Calculated properties

reaction vtms* → Si(CH3)3* + CH2CH* on Al/Cu-terminated θ-CuAl2(101), vtms: vinyltrimethylsilane, SiC5H12
functional: r2SCAN+rVV10//rev-vdW-DF2
remark: the same calculation in rev-vdW-DF2 missed its lab check; the surface itself rearranges
activation energy from the adsorbed reactant: 1.13 eV
transition-state energy relative to the gas-phase reactant: 0.11 eV